First-principles data

When intermetallic Ca7Mg in Fm-3m is calculated with DFT-r2SCAN, the nearest neighbours (Ca–Ca) is 3.85 Å and the nearest neighbours (Ca–Mg) is 3.85 Å. When ZrRuGa in P-62m is calculated with DFT-r2SCAN, the field gradient Vzz (Zr) is 2.36 ×10²¹ V/m², the field gradient's asymmetry (Zr) is 0.29, the quadrupole coupling size (Zr) is 10.0 MHz, the highest NQR line (Zr) is 2.96 MHz, the field gradient Vzz (Ga) is 4.40 ×10²¹ V/m² and the field gradient's asymmetry (Ga) is 0.50. We ran DFT-r2SCAN on Sc4AuZnC2 (scandium gold zinc carbide) in P-6m2 and found that its nearest neighbours (Sc–C) is 2.29 Å, its nearest neighbours (Sc–Au) is 2.92 Å and its nearest neighbours (Sc–Zn) is 3.02 Å. When TlPuSn2Br8 in P2/m is calculated with r²SCAN+rVV10, the energy of formation is -1.16 eV/atom. We ran DFT-r2SCAN on Sc2WC2 (scandium tungsten carbide) in C2/c and found that its permittivity at 633 nm (ε1) is 0.29 and its permittivity at 633 nm (ε2) is 11. We ran DFT-r2SCAN on Bi2Cu2HfO4S2 in I4/mmm and found that its electrons per atom (filled shells, Bi 6s) is 1.8, its band centre from the valence band top (filled shells, Bi 6s) is -10.11 eV, its electrons per atom (filled shells, Bi 6p) is 1.4, its band centre from the valence band top (filled shells, Bi 6p) is -5.45 eV, its electrons per atom (filled shells, Cu 3d) is 9.8 and its band centre from the valence band top (filled shells, Cu 3d) is -2.17 eV. We ran DFT-r2SCAN on Ba2YSn2F11 (barium yttrium tin fluoride) in P32 and found that its calculated band gap is 3.98 eV. When NaAc2TaO6 (sodium actinium tantalum oxide) in P21/c is calculated with DFT-r2SCAN, the field gradient Vzz (Na) is -0.26 ×10²¹ V/m², the field gradient's asymmetry (Na) is 0.81, the quadrupole coupling size (Na) is 0.652 MHz, the highest NQR line (Na) is 0.360 MHz, the field gradient Vzz (Ac) is -24.9 ×10²¹ V/m² and the field gradient's asymmetry (Ac) is 0.13. We ran DFT-r2SCAN on La2GdAuO6 (lanthanum gadolinium gold oxide) in P-1 and found that its energy above hull is 20 meV/atom, its cohesive energy is 6.13 eV/atom, its density is 7.85 g/cm³ and its formation energy with spin-orbit coupling is -2.903 eV/atom. When Cu2O(SeO4) in C2/m is calculated with DFT-r2SCAN, the mean electron mass is 8.50 m_e. When CrFe2B4 in Immm is calculated with DFT-r2SCAN, the energy of formation is -0.29 eV/atom. When TiPt6Sb (titanium platinum antimonide) in P4/mmm is calculated with DFT-r2SCAN, the energy of formation is -0.53 eV/atom. We ran DFT-r2SCAN on intermetallic MoNi2Ru in I-4m2 and found that its volume is 12.5 Å³/atom. When intermetallic ScHfZrCu in P4mm is calculated with DFT-r2SCAN, the volume is 20.3 Å³/atom. We ran DFT-r2SCAN on La6AgIn2 in P-62m and found that its elastic constant (C11) is 63.3 GPa, its elastic constant (C12) is 32.0 GPa, its elastic constant (C13) is 25.2 GPa, its elastic constant (C33) is 40.6 GPa and its elastic constant (C44) is 18.8 GPa. When intermetallic ZnGa4Al in C2/c is calculated with DFT-r2SCAN, the quadrupole coupling size (Al) is 3.05 MHz and the highest NQR line (Al) is 0.876 MHz. We ran DFT-r2SCAN on intermetallic Zr3Rh2Zn in P4/mmm and found that its mean Bader basin volume (Zr) is 14.5 Å³, its mean Bader basin volume (Rh) is 22.2 Å³ and its mean Bader basin volume (Zn) is 19.3 Å³. When intermetallic La6MgAl5 in Cmmm is calculated with DFT-r2SCAN, the nearest neighbours (La–Al) is 3.26 Å and the nearest neighbours (La–Mg) is 3.36 Å. When CuInIBr3 in P1 is calculated with DFT-HSE06, the calculated least direct gap is 2.55 eV, the calculated band gap with spin-orbit coupling is 2.44 eV and the calculated least direct gap with spin-orbit coupling is 2.44 eV. When K4BeAs2 (potassium beryllium arsenide) in R-3m is calculated with r²SCAN with spin–orbit coupling, the valence spin splitting is 0.00 meV, the valence spin splitting coefficient α is 0.00 eV Å, the conduction spin splitting is 0.00 meV and the conduction spin splitting coefficient α is 0.00 eV Å. When BiMnAlO5 (bismuth manganese aluminum oxide) in Pbam is calculated with r²SCAN+U, the shear modulus is 91.8 GPa, the Young's modulus is 237 GPa, the Poisson ratio is 0.29, the density is 6.93 g/cm³, the hydrostatic bulk modulus is 184 GPa and the universal anisotropy index is 0.16. We ran r²SCAN+rVV10 on CaSnGeCl6 in P42nm and found that its volume is 28.3 Å³/atom. When Y3NS2 in P-3m1 is calculated with DFT-r2SCAN, the reflectance (450 nm) is 5 %, the reflectance (550 nm) is 48 %, the reflectance (633 nm) is 72 % and the reflectance (650 nm) is 75 %. We ran DFT-r2SCAN on intermetallic LaAg2In in P63/mmc and found that its width of hyperbolic range is 0.00 eV and its mean interband ε2 from 800 to 2500 nm is 32.